First-principles data

Crystal  Symmetry  System  Method  Remark  Result  measured
C2 Mo1 Ta1  P-3m1  -  DFT-PBE  -  bulk resistivity × MFP, basal plane 8.715 10⁻¹⁶ Ω m²; ρλ along the c-axis 9.665 10⁻¹⁶ Ω m²  -
Al2 As2 Ga1 P1  P3m1  biaxially strained by +1.5% in the (0001) plane  HSE06@PBE  -  calculated Eg 1.56 eV  -
ordered MgGe0.5Sn0.5N2  Pc  -  DFT-PBE  -  shortest N nearest-neighbour distance 1.882 Å; longest center-to-vertex distance in the N coordination polyhedron 2.172 Å  -
Mo1 N2 Zr1  R-3m  biaxially strained by +1.5% in the (0001) plane  PET-MAD-S 1.6 (machine-learned potential)  -  volume 11.2 Å^3/atom  -
RuRhNiAl3  P4mm  -  BLYP  -  DOS near EF (about ±0.2 eV) 0.271 states/eV per atom  -
Fe1 Pd1  R-3m  biaxially strained by -2% in the (0001) plane  DFT-PBEsol  -  calculated Eg 0.00 eV  -
MgNi4S6  R-3  -1% uniaxial strain along [0001]  DFT-r2SCAN  -  average strain perpendicular to the loading direction 0.329 %  -
TiOBr  -  sheet  DFT (LDA)  -  DOS near EF (about ±0.2 eV) 0.578 states/eV per atom  -
O9 Pb2 Sr1 Ti3  Amm2  at the lattice parameters of Ba2SrTi3O9  DFT-PBEsol  -  average electron effective mass 0.77 m0  -
ScGaAl2N4  Pm  -1.6% biaxial strain in the (001) plane  DFT-PBE  -  lowest zone-centre optic mode frequency (negative when imaginary) 135.7 cm^-1; mean clamped-ion dielectric constant 5.515; direction-averaged n(0) 2.348  -
ordered Hf0.5Zr0.5O2  Pmmn  biaxially strained by +1.6% in the (001) plane  DFT-PBE  doubtful  directionally averaged hole effective mass (harmonic mean) 1.447 m0  -
Al1 Zr3  Pm-3n  -  PET-OMAD-S (machine-learned potential)  -  enthalpy of formation -0.26 eV per atom  -
Co1 Te4 V1  Cmmm  -  DFT (LDA)  -  crystal density 7.508 g/cc; average distance from each atom to its closest neighbor 2.516 Å; unit cell dimension a 8.465 Å; b-axis length 8.667 Å; lattice constant c 3.740 Å; mean distance between the tellurium site and the 3 closest atoms 2.550 Å  -
O6 Pb1 Sc2 Sr1  P4/mmm  9 GPa  DFT-PBEsol  -  unit cell dimension a 4.001 Å; lattice constant c 8.031 Å; crystal density 6.208 g/cc; average distance from each atom to its closest neighbor 2.162 Å; shortest Pb nearest-neighbour distance 2.829 Å; longest center-to-vertex distance in the Pb coordination polyhedron 2.906 Å  -
Hf1 N3 Zr2  Cm  -1.2% uniaxial strain parallel to [001]  DFT-r2SCAN  -  calculated Eg 0.00 eV  -
ordered Ge1.5Si1.5N4  P-6  -  DFT-PBE  doubtful: it includes the strain energy of another functional's geometry  enthalpy of formation -0.55 eV per atom  -
HfSe2  P21/c  -1% biaxial strain in the (100) plane  DFT-PBE  doubtful  mean clamped-ion dielectric constant 13.58; direction-averaged n(0) 3.685  unstrained HfSe2 (CdI2 type, P-3m1): electronic permittivity = 8.05 (in the basal plane, 298 K, infrared reflectance); unstrained HfSe2 (P-3m1): refractive index = 2.84 (at 589 nm, only one index listed)
ZrSiC2  Pm  -  RPBE  -  DOS near EF (about ±0.4 eV) 0.233 states/eV per atom  -
C1 Si1 Ti2  R-3m  biaxially strained by -0.8% in the (0001) plane  DFT-PBEsol  -  strain perpendicular to the (0001) plane 0.544 %  -
ordered AlSe0.75S0.25  P3m1  -  vdW-DF-C09  -  directionally averaged hole effective mass (harmonic mean) 0.422 m0  -
Mn1 O4 Pb2 Zn1  P4/mmm  -  DFT-PBE  not the ground state  enthalpy of formation -1.07 eV per atom  -
ordered Hf0.25Zr0.25Ti0.5O2  Pmm2  -  DFT-r2SCAN  -  calculated minimum direct energy gap 2.045 eV  -
Cr1 F6 Sn1  R-3  -  DFT-PBEsol  -  volume 15.0 Å^3/atom  -
Ag3 Al1 Cu3 Sn1  Pm  biaxially strained by +3.6% in the (001) plane  PBE+D3(BJ)  -  DOS near EF (about ±0.2 eV) 0.291 states/eV per atom  -